Calculated properties

formula & symmetry & system & method & remark & result \\
\hline
Sr7Bi3O2 & I4/mmm & - & r2SCAN meta-GGA & - & bulk modulus 37 GPa \\
RhCu2Ga7 & P4/mnc & compare: mixture & LDA against the same mixture relaxed again & - & LDA decomposition energy (compound minus competing-phase mixture) 20 meV atom⁻¹ \\
Ir$_4$Fe$_5$ & #139 & - & r2SCAN meta-GGA & - & highest magnetic moment on any atom 3.11 μ_B; μ$_{0M}$ 0.00 T; magnitude of the spin polarization at the Fermi level 0.00 %; min(E$_{non}$-FM) − E$_{FM}$ -35 meV per magnetic atom \\
Ni$_4$Hf$_3$Sb$_4$ & #121 & - & r2SCAN meta-GGA & - & density ρ 9.59 g/cm³; cohesion energy 5.02 eV atom⁻¹ \\
La3ZnCl3 & I4132 & - & r²SCAN, for the best-conducting or the mean polarisation & above a zero of ε1 at 0.78 eV that is too damped to count & lowest plasmon energy ħω_p (highest-conductivity or averaged polarization) 10.72 eV \\
InCdSbTe & #160 & - & HSE06+D3 & - & computed E$_{gap}$ 1.00 eV \\
Ni$_5$Ba$_2$Si$_4$ & #12 & - & r2SCAN meta-GGA & - & bulk modulus 74 GPa \\
Al$_2$SiTe & #122 & temperature: 300 & Boltzmann equation in PBEsol & - & average phonon thermal conductivity at room temperature from Boltzmann transport with the PBEsol functional 13.48 W/(m K); smallest eigenvalue of κ$_{lat}$ (PBEsol, phonon BTE, T = 300 K) 12.07 W/(m K); PBEsol-BTE phonon thermal conductivity anisotropy factor (maximum/minimum) at room temperature 1.18; average fractional linewidth Γ/ω at room temperature from the phonon BTE with PBEsol force constants 0.86 %; relative contribution of phonon coherences to the lattice thermal conductivity at room temperature (BTE, PBEsol) 0.82 % \\